First-principles data

crystal, space group, system, functional, result
NiCaSi2, No. 194, "(11-20) slab, 3.8 Å film", HISS, electronic density of states near the Fermi level (within about 0.2 eV) 0.360 states/eV per atom
NbRuO4, No. 113, "(001) slab, 11.5 Å film", SCAN+rVV10, electronic density of states near the Fermi level (within about 0.2 eV) 0.354 states/eV per atom
PdYBC, -, "(100)-oriented slab, about 9 Å thick (on the ordered crystal's own axes), with Rh for the outermost Pd", DFT (PBEsol), electronic density of states near the Fermi level (within about 0.2 eV) 0.317 states/eV per atom
InPt2SrSb, No. 11, "(010) slab, 6.8 Å film", TM, electronic density of states near the Fermi level (within about 0.2 eV) 0.655 states/eV per atom
Al3RhRu3Ti, No. 99, "(110) slab, 4.2 Å film", r2SCAN meta-GGA, electronic density of states near the Fermi level (within about 0.2 eV) 1.022 states/eV per atom
Fe2Co, -, "(001) film, about 12 Å thick ({110} on the underlying cubic axes), with Ru for the outermost Fe", vdW-DF-C09, electronic density of states near the Fermi level (within about 0.2 eV) 1.466 states/eV per atom; spin polarization near the Fermi level -26.97 %; maximum atom-resolved spin moment 2.424 Bohr magnetons
CoCu3Al5, I-4m2, -, r2SCAN meta-GGA, electronic density of states near the Fermi level (within about 0.2 eV) 0.379 states/eV per atom; spin polarization near the Fermi level -14.89 %; maximum atom-resolved spin moment 1.846 Bohr magnetons
Pd3CoFe2, No. 123, -, BLYP+SOC, electronic density of states near the Fermi level (within about 0.2 eV) 0.977 states/eV per atom; maximum atom-resolved spin moment 2.894 Bohr magnetons; largest orbital moment magnitude on any atom 0.123 Bohr magnetons
Mg2Rh2Si, P4/mbm, "(100) surface, 6.1 Å film", DFT-LDA, electronic density of states near the Fermi level (within about 0.2 eV) 0.649 states/eV per atom
ordered Ta0.5Nb0.5NiAl2, No. 8, "(010) slab, 5.6 Å film", DFT (PBEsol), electronic density of states near the Fermi level (within about 0.2 eV) 0.820 states/eV per atom
In2AlAs3, P-3m1, -, HSE06 hybrid DFT, electronic density of states near the Fermi level (within about 0.2 eV) 0.403 states/eV per atom
RhTa4, -, "(110)-oriented slab, about 10 Å thick ({310} on the underlying cubic axes)", r2SCAN meta-GGA, electronic density of states near the Fermi level (within about 0.2 eV) 1.149 states/eV per atom